DFT results

Within HSE06, Sr4Sb2O (I4mm) is found to have an effective mass of electrons of 0.24 m0.